Computed values

Formula  System  Theory  Remark  Zn 2p core-level binding energy shift relative to the Zn average in the defect-free film [eV]
amorphous In-Zn oxide (In:Zn = 1:5)  Zn atom (neighbours O at 1.95, 1.95 and 2.02 Å; H at 1.68 Å; nearest metal Zn at 3.02 Å; 1.68 Å from the defect) at an O vacancy holding two H (charge 0; as two H on metals; the missing O was bonded to 2 In and 2 Zn; nearest metals Zn at 1.9 Å, In at 2.2 Å, In at 2.5 Å, Zn at 2.7 Å and Zn at 3.6 Å)  HSE06 ΔSCF on r2SCAN geometries  not checked against measurements; a learned potential made the glass  0.10